Simulation summary

Calculations on trigonal La₂CCl₂ [P3̄m1] (on the lattice of Gd2CCl2) with TASK yield an electron effective mass of 0.52 m0.